Simulation summary

With r2SCAN+rVV10, we obtain for monoclinic AgMg2InSe4 (space group Cm, no. 8) a modulus of rigidity of 14 GPa and an E of 38 GPa.
With the study of a defect (r2SCAN+rVV10, against HSE06's band edges), we obtain for Cl_S in orthorhombic MgHg2S3 (space group Imm2, no. 44) a formation energy of the defect with the Fermi level at mid-gap, under growth conditions that favour it of 0.05 eV.
Calculations on the (001) face of tetragonal Ti2MoPb (space group P4/mmm, no. 123) with r2SCAN meta-GGA yield an E_vac − EF of 4.4 eV.
With DD-RSH-CAM with spin-orbit coupling, we obtain for monoclinic Cd2ZnS3 (space group Cc, no. 9) a calculated excess of the smallest direct bandgap over the fundamental bandgap at the DD-RSH-CAM level of 0.00 eV.
Calculations on the (331) face of cubic Pd3S4 (space group Fd-3m, no. 227) with r2SCAN meta-GGA yield a surface energy of 0.7 J/m^2.
Calculations on Mg7PdV8O16 (space group P-1) with HSE06 hybrid DFT yield a volume of 10 Å³ per atom.
Calculations on monoclinic CsZnF4 (space group C2/c, no. 15) with r2SCAN meta-GGA yield a maximum magnetic moment on an individual atom of 0.30 μ_B, a μ_0M_s of 0.00 T and an E(lowest non-FM order) − E(FM) of -11 meV per magnetic atom.
With r2SCAN meta-GGA, we obtain for the (01-11) surface of RhCu2 (space group P-3m1) an E_vac − EF of 4.9 eV.
Calculations on tetragonal La3RhSe2 (space group I4/mmm, no. 139) with r2SCAN meta-GGA yield a volume of 28 Å³ per atom.
With r2SCAN+U, we obtain for trigonal Mn3Nb6O11 (space group P-3m1, no. 164) an equilibrium crystal shape (ECS) elongation of 1, an equilibrium crystal shape (ECS) flatness of 1.24 and a ⟨γ⟩_Wulff of 1.48 J/m^2.
Calculations on hexagonal BiZr4Te3 (space group P-6m2, no. 187) with r2SCAN meta-GGA yield a net magnetization of 0.0 Bohr magnetons per atom.
With r2SCAN meta-GGA, we obtain for hexagonal CaNi4C (space group P6/mmm, no. 191) a modulus of rigidity of 61 GPa and an E of 162 GPa.
With r2SCAN meta-GGA, we obtain for bcc Fe (space group Im-3m, no. 229) an enthalpy of formation of 0.0 eV atom⁻¹.
With r2SCAN meta-GGA, we obtain for LaAgOSe (space group P4/nmm) a theoretical density of 7.07 g/cc, a formation energy with respect to competing phases of -45 meV atom⁻¹ and a cohesive energy Ec of 5.26 eV atom⁻¹.
Calculations on rhombohedral Sr2PdGa (space group R3m, no. 160) with optB86b-vdW yield a volume of 33 Å³ per atom.
Calculations on GaZr6N4 (space group P63/mmc) with r2SCAN meta-GGA yield a volume of 15 Å³ per atom.
Calculations on tetragonal Ag2BeGeSe4 (space group I-4, no. 82) with r2SCAN+rVV10 yield an enthalpy of formation of -0.4 eV atom⁻¹.
Calculations on monoclinic NaCaPd2Si (space group C2, no. 5) with DFT-LDA yield an enthalpy of formation of -0.6 eV atom⁻¹.
Calculations on LiNb2O5 (space group Cmmm) with HSE06 hybrid DFT yield a calculated band gap Eg of 0.0 eV.
Calculations on the (310) face of tetragonal CaTiO3 perovskite with r2SCAN+rVV10 yield a surface energy of 1.5 J/m^2.
With r2SCAN meta-GGA, we obtain for monoclinic La4Zn2N (space group C2/m, no. 12) a modulus of rigidity of 18 GPa and an E of 47 GPa.
With a learned potential, on slabs that it relaxed and DFT didn't, we obtain for orthorhombic Mg2ZnS3 (space group Cmc21, no. 36) an area-weighted surface energy of the Wulff shape (MLIP-relaxed slabs, no DFT relaxation) of 0.75 J/m^2, a Wulff area fraction of the main facet family from slabs relaxed with a machine-learning potential but not with DFT of 26 %, an equilibrium crystal shape (ECS) flatness (slabs relaxed by ML potential, not DFT) of 1, an equilibrium morphology elongation (slabs optimised with an ML potential, not with DFT) of 1.54 and a sphericity of the equilibrium crystal shape from slabs relaxed with a machine-learning potential rather than DFT of 0.92.
With r2SCAN meta-GGA, we obtain for Ba8Nb7O24 (space group P3m1) (remark: with most of the surface rearranged) an equilibrium crystal shape (ECS) elongation of 1, an equilibrium crystal shape (ECS) flatness of 1.71, a fractional area of the dominant set of symmetry-equivalent faces on the Wulff polyhedron of 47 %, a ⟨γ⟩_Wulff of 0.763 J/m^2, a formation energy at a particle size of 5 nm of -3.044 eV atom⁻¹ and a sphericity of the equilibrium crystal shape of 0.84.
Calculations on the (010) face of orthorhombic La2SiAs (space group Cmcm, no. 63) with RPBE yield a hydrogen adsorption energy calculated with the RPBE functional of -0.41 eV.
With r2SCAN meta-GGA, we obtain for hexagonal Mg3Zn11 (space group P-6m2, no. 187) a theoretical density of 5.99 g/cc, a formation energy with respect to competing phases of 97 meV atom⁻¹, a cohesive energy Ec of 1.53 eV atom⁻¹ and an electronic density of states at the Fermi level N(EF) of 0.28 per eV per atom.
Calculations on the (100) face of tetragonal La3Ac (space group I4/mmm, no. 139) with r2SCAN meta-GGA yield an E_vac − EF of 2.7 eV.
With HSEsol, we obtain for monoclinic Mg8Cd8OTe3Se12 (space group C2, no. 5) a calculated band gap Eg of 1.9 eV.
With HSE06 hybrid DFT, we obtain for rhombohedral Cr16Ta15NbO88 (space group R3m, no. 160) a calculated band gap Eg of 3.1 eV.
Calculations on orthorhombic La4Ni3Ir (space group Pmm2, no. 25) with DFT-LDA yield a K0 of 78 GPa.
Calculations on the (101) face of monoclinic IrAl31Bi16Sb16 (space group C2, no. 5) with r2SCAN+rVV10 yield a surface energy of 0.7 J/m^2.
Calculations on rhombohedral Fe5Co4Ge (space group R-3m, no. 166) with r2SCAN meta-GGA yield a volume of 11 Å³ per atom.
Calculations on monoclinic Sc8As3Se4 (space group C2/m, no. 12) with r2SCAN meta-GGA yield a K0 of 83 GPa.